First-principles data

compound & space group & theory & interlayer spacing in the crystal [Å] & min. interlayer contact length [Å] \\
\hline
TaTiF & Cm & r2SCAN+rVV10 & 11.74 & 2.84 \\